r2SCAN predicts that Nb substituting for Hf in Hf4AlP (I422) (1 in 16) has a density of states within about 0.4 eV of the Fermi level of 0.409 states/eV per atom. rev-vdW-DF2 predicts that Sb substituting for Pt (10-fold site) in Pt2Ge (P31m) (1 in 18) has a density of states within about 0.4 eV of the Fermi level of 0.337 states/eV per atom. r2SCAN gives Pd substituting for Co in Mn2CoGa (F-43m) (1 in 8) a density of states within about 0.4 eV of the Fermi level of 0.363 states/eV per atom, a spin polarisation near the Fermi level of 9.82 %, a net spin moment of the cell of 65 μB and a largest spin moment on one atom of 3.762 μB. r²SCAN+rVV10+SOC gives GaIn5Ca2 (I4/mmm) a density of states within about 0.4 eV of the Fermi level of 0.460 states/eV per atom. r²SCAN-L gives RhRuCaC2 (I-4m2) a density of states within about 0.4 eV of the Fermi level of 0.355 states/eV per atom. mBEEF predicts that the neutral xenon interstitial (Xe_{i}) in Y8Te (P-62m) (cell size N_atoms = 27) has a density of states within about 0.4 eV of the Fermi level of 1.021 states/eV per atom. r²SCAN+rVV10 gives Pt2Si3 (P63/mmc) a density of states within about 0.4 eV of the Fermi level of 0.245 states/eV per atom. SOGGA predicts that a neutral tellurium-on-yttrium antisite defect (Te_{Y}) in YTe2 (P4/nmm) (cell size N_atoms = 24) (remark: doubtful: the cell's symmetry or starting geometry may have kept it from a lower structure) has a density of states within about 0.4 eV of the Fermi level of 0.329 states/eV per atom. r2SCAN predicts that a substitutional tin impurity at the mercury site (Sn_{Hg}) in HgAg3 (Pm-3m) (on 1 of 8 sublattice sites) has a density of states within about 0.4 eV of the Fermi level of 0.261 states/eV per atom. r2SCAN gives rock salt YS (Fm-3m) a density of states within about 0.4 eV of the Fermi level of 0.454 states/eV per atom. SOGGA gives Fe9Pt2Ni (P4/mmm) a density of states within about 0.4 eV of the Fermi level of 1.162 states/eV per atom, a spin polarisation near the Fermi level of -34.03 % and a largest spin moment on one atom of 2.659 μB. MS-B86bl gives a neutral Pd vacancy (next to 2 Bi, 8 Pd and 2 Ti) in TiPd6Bi (P4/mmm) (32-atom cell) a density of states within about 0.4 eV of the Fermi level of 0.519 states/eV per atom. r2SCAN gives Nb2TiZrN4 (P3m1) a density of states within about 0.4 eV of the Fermi level of 0.311 states/eV per atom. vdW-DF-C09 predicts that a substitutional indium impurity at the aluminum site (In_{Al}) (site 2 of 4) in Al4Cu5Ni (P3m1) (25% In doping) has a density of states within about 0.4 eV of the Fermi level of 0.518 states/eV per atom and a spin polarisation near the Fermi level of -8.43 %. r²SCAN+rVV10 gives Ni6VSi (P4/mmm) (remark: doubtful: the average over energy may be far from the value at the Fermi level itself, and can even change the other way) a density of states within about 0.4 eV of the Fermi level of 0.787 states/eV per atom. rVV10 gives a neutral vacant selenium site (Vac_{Se}) (site 7 of 9) in Pt3Sn2SSe9 (P3m1) (cell size N_atoms = 45) a density of states within about 0.4 eV of the Fermi level of 0.215 states/eV per atom. LDA predicts that Ni2Ru4VTi (Cmmm) has a density of states within about 0.4 eV of the Fermi level of 0.918 states/eV per atom. r2SCAN gives a neutral yttrium-on-palladium antisite defect (Y_{Pd}) in Al4AuPdY2 (Amm2) (cell size N_atoms = 32) a density of states within about 0.4 eV of the Fermi level of 0.356 states/eV per atom. PBEsol predicts that a substitutional rhenium atom (Re_{Au}) in body-centered cubic Au (on 1 of 32 sublattice sites) has a density of states within about 0.4 eV of the Fermi level of 0.354 states/eV per atom, a spin polarisation near the Fermi level of 6.12 %, a net spin moment of the cell of 2.06 μB and a largest spin moment on one atom of 1.677 μB. rVV10 gives TaTiNb4Ge4 (P4/m) a density of states within about 0.4 eV of the Fermi level of 0.525 states/eV per atom. HISS gives In6Ti5 (Immm) a density of states within about 0.4 eV of the Fermi level of 0.444 states/eV per atom. r2SCAN predicts that a neutral Ta-on-Zr antisite in ZrTa2C3 (C2/c) (36-atom cell) has a density of states within about 0.4 eV of the Fermi level of 0.279 states/eV per atom. HSE06 predicts that a neutral vacant lanthanum site (Vac_{La}) (next to 2 In and 10 La) in InLa7 (Fm-3m) (cell size N_atoms = 32) has a density of states within about 0.4 eV of the Fermi level of 1.164 states/eV per atom. HSE12s predicts that AlZr4N3 (P63/mmc) has a density of states within about 0.4 eV of the Fermi level of 0.220 states/eV per atom.